First-principles data

Formula; Symmetry; System; Method; Remark; Result; experimental value
B20 MnSi; P2₁3; (100) surface plane; DFT (r2SCAN); -; r2SCAN-calculated oxygen adsorption energy ΔE_O -0.819 eV; -
trigonal Ta₃Cr₈Al; P3m1; -; DFT (r2SCAN); -; "mass per unit volume 10.18 g/cm³; energy relative to competing phases 148 meV per atom; atomization energy per atom 4.54 eV atom⁻¹; density of states at the Fermi energy 0.51 per eV per atom"; -
hexagonal SmMgIn; P6̄2m; -; DFT (r2SCAN); 4f moments left out; total magnetic moment per atom 0.00 μ_B/atom; -
Mn4Co5Ga; P4/mmm; (001) surface; RPBE; -; ΔE_N (RPBE) -0.72 eV; -
monoclinic Cu₂CdSiTe₂S₂; C2; -; hybrid DFT (HSE06); -; calculated band gap 1.66 eV; -
orthorhombic Mg₂CdTeSe₂; Cmc2₁; -; the study of doping limits (r2SCAN, against HSE06's band edges); -; "E_CBM − E_pin for n-type doping -0.173 eV; p-type Fermi-level pinning energy above the valence-band maximum 0.08 eV"; -
triclinic AsTeS₂; P1; -; a fit to the RPA's screening (on r2SCAN's bands); -; range-separation parameter 1.14 Å⁻¹; -
monoclinic Pb₂P₂Se₆; P2₁/c; -; hybrid DFT (HSE06); -; calculated band gap 2.32 eV; band gap 1.88 eV (monoclinic, indirect)
orthorhombic Pd₄CuSb; Cmmm; -; DFT (r2SCAN); -; formation energy -0.29 eV atom⁻¹; -
triclinic LiGeSbTe₃; P1; -; r2SCAN+rVV10; -; total magnetic moment per atom 0.00 μ_B/atom; -
Ruddlesden-Popper Ba₂SnO₄; I4/mmm; -; HISS; -; "calculated HISS band gap 5.30 eV; calculated Eg^dir − Eg (HISS) 0.36 eV"; -
triclinic NaH₂As₃O₉; P1̄; -; r2SCAN+rVV10; -; "mass per unit volume 3.85 g/cm³; energy relative to competing phases -4 meV per atom; atomization energy per atom 4.10 eV atom⁻¹"; -